According to LDA, VCoNi2 in P4/mmm (remark: doubtful: it includes the strain energy of another functional's geometry) has an alloy formation enthalpy from the Pm-3m parent compounds VCo₃ and VNi₃ of -44.98 meV per atom.